First-principles data

Calculations on Cu(i) diffusion in Cu4CdZnSn2S8 in P-42m, #111 (ion charge: 1, path: the easiest that leads in all three directions) with r2SCAN on a learned potential's paths yield an activation energy for migration in all three dimensions of 0.20 eV. Calculations on a Na antisite on the Ga site in K6Na3GaSb4 in P6_3/mmc, #194 (at the chemical potential limit most favorable to the defect) with r2SCAN+rVV10 with HSE06 band edges yield a formation energy at the VBM for charge state +2 of 1.38 eV, a formation energy at the VBM for charge state +1 of 1.32 eV, a formation energy at the VBM for charge state 0 of 1.51 eV, a formation energy at the VBM for charge state -1 of 2.01 eV and a formation energy at the VBM for charge state -2 of 3.32 eV. Calculations on the (110) surface of Mn3GaN in Pm-3m (ending in half a plane of Mn over MnGaN) with r2SCAN meta-GGA yield a mean of the two principal surface stresses (tension positive) of 0.9 N/m. Calculations on the (001) surface of Pd5SnP in P4/mmm (ending in half a plane of P over 2 Pd) with r2SCAN meta-GGA yield an outward relaxation of surface P atoms relative to the slab center of -0.36 Å.